First-principles data

r2SCAN predicts that the (112) surface of GdGaSn2 [P4/mmm] has a WF of 3.79 eV.
r2SCAN gives the (-111) surface plane of Mn5Ge [P-1, No. 2] a WF of 4.40 eV.
r2SCAN gives the (11-20) surface plane of TbPt3Zn2 [P63/mmc, No. 194] a WF of 4.25 eV.
r2SCAN predicts that the (100) surface plane of C15b HfNi5 has a WF of 4.73 eV.
r2SCAN gives the (11-23) surface plane of Rh2Pb3 [R-3c, No. 167] a WF of 4.00 eV.
r2SCAN predicts that the (151) surface of FeCo3Ge [Cmcm] has a WF of 4.73 eV.
r2SCAN gives the (111) surface of FeNiPt6 [P4/mmm] a WF of 5.00 eV.
r2SCAN gives the (201) surface plane of Fe3Rh [P4/mmm, No. 123] a WF of 4.02 eV.
r2SCAN predicts that the (310) surface of V8N [P42/mnm] has a WF of 4.15 eV.
r2SCAN predicts that the (101) surface plane of dinickel boride [I4/mcm, No. 140] (spin-unpolarized) has a WF of 4.89 eV.
r2SCAN predicts that the (211) surface plane of ScNi4As2 [P42/mnm, No. 136] (spin-unpolarized) has a WF of 4.51 eV.
r2SCAN predicts that the (110) surface plane of MnFe2Sn3 [Cmmm, No. 65] has a WF of 4.33 eV.
r2SCAN gives the (10-17) surface plane of Fe5Ni2 [R-3m, No. 166] a WF of 4.75 eV.
r2SCAN+rVV10 predicts that the (211) surface plane of Th2Cu2Sn [P4/mbm, No. 127] has a WF of 3.55 eV.
r2SCAN gives the (001) surface of Ti4CN2 [Cmcm] a WF of 3.69 eV.
r2SCAN predicts that the (031) surface of NbNiAl [Imma] has a WF of 4.11 eV.
r2SCAN gives the (332) surface plane of Ti2Si [I4/mcm, No. 140] a WF of 4.16 eV.
r2SCAN predicts that the (110) surface plane of Heusler Co2MnSn has a WF of 4.48 eV.
r2SCAN gives the (013) surface plane of MnFeGa2 [Pmmm, No. 47] a WF of 4.37 eV.
r2SCAN gives the (101) surface plane of Mn4Co5Ga [P4/mmm, No. 123] a WF of 3.91 eV.
r2SCAN gives the (131) surface of Ta3Nb2B6 [Cmmm] a WF of 4.30 eV.
r2SCAN+rVV10 gives the (150) surface plane of Ca3Bi2O [Cmcm, No. 63] a WF of 3.80 eV.
r2SCAN predicts that the (210) surface plane of CoSeS [P213, No. 198] has a WF of 5.27 eV.
r2SCAN predicts that the (113) surface plane of MnFe4 [Fmmm, No. 69] has a WF of 4.31 eV.
r2SCAN predicts that the (01-13) surface of BaGdZn2Ge2 [P-3m1] has a WF of 2.72 eV.
r2SCAN predicts that the (10-11) surface plane of YNi3 [R-3m, No. 166] has a WF of 3.13 eV.
r2SCAN predicts that the (112) surface of Nb4CoSi [P4/mcc] (no spin) has a WF of 4.14 eV.
r2SCAN predicts that the (10-10) surface plane of ScFeGe [P-62m, No. 189] has a WF of 3.14 eV.
r2SCAN gives the (001) surface of Nb2C [Pnma] a WF of 3.68 eV.
r2SCAN predicts that the (101) surface of ZrMnSi [Pnma] has a WF of 3.57 eV.
r2SCAN gives the (101) surface of Sc2Pt [Pnma] a WF of 3.50 eV.
r2SCAN predicts that the (331) surface of Heusler Ni2MnSb [Fm-3m] has a WF of 4.58 eV.